[r2SCAN+U] thallium silver chromium fluoride (TlAg2CrF8) [P2/m]: mean field temperature = 2.6 K, Curie Weiss temperature = -0.91 K, magnon bandwidth = 0.58 meV, fastest magnon speed = 0.31 km/s, slowest magnon speed = 0.04 km/s
[r2SCAN+U+rVV10] manganese chromium oxide (Mn3CrO8) [R-3m]: mean field temperature = 257 K, Curie Weiss temperature = 238 K
[r2SCAN meta-GGA] sodium technetium fluoride (NaTcF5) [C2/c]: mean field temperature = 76 K, Curie Weiss temperature = -74 K
[r2SCAN+rVV10] K2CrP2S7 [C2/m]: mean field temperature = 35 K, Curie Weiss temperature = 18 K, magnon bandwidth = 11 meV, fastest magnon speed = 2.0 km/s